DFT results

| compound | symmetry | system | functional | result |
|---|---|---|---|---|
| TaPt4 | I4/m | - | MS0 | near-Fermi-level density of states (DOS, window half-width ≈ 0.2 eV) 1.075 states/eV per atom |
| TiMnCoSn | F-43m | -1.5% biaxial strain in the (001) plane | LDA | near-Fermi-level density of states (DOS, window half-width ≈ 0.2 eV) 0.296 states/eV per atom; average Fermi velocity 1.700 10⁵ m/s; E_strain 7.759 meV/atom; average in-plane normal stress (+ tensile, − compressive) -5.884 GPa |